## KI3 (Pnma), (010) surface
r2SCAN results
surface energy: 0.07 J/m²